First-principles data

## free-standing (001) slab of polar orthorhombic (Pca21) HfO2 with 5 cation layers, without surface passivation, polar axis along [001], surfaces designated by the film's polarization as cut
r²SCAN+rVV10 results
remark: not checked against measurements; the film left that phase as it relaxed, and what it became depends on the search
effective coordination number in cation layer 1 (counted from the polarization's positive face): 4.8
effective coordination number in cation layer 2 (counted from the polarization's positive face): 6.1
effective coordination number in cation layer 3 (counted from the polarization's positive face): 6.2
effective coordination number in cation layer 4 (counted from the polarization's positive face): 5.8
effective coordination number in cation layer 5 (counted from the polarization's positive face): 4.8